First-principles data

AgLiP$_{2}$ (No. 9) was studied in r2SCAN meta-GGA, where its electron effective mass for density of states calculations equals 0.96 m_0, its effective conduction band density of states (300 K) equals 2.4e+19 cm^-3, its energy offset of the second conduction band from the first equals 0.96 eV, its hole eff. mass equals 0.66 m_0, its valence band DOS mass equals 1.6 m_0 and its effective density of states for holes at T = 300 K equals 5e+19 cm^-3.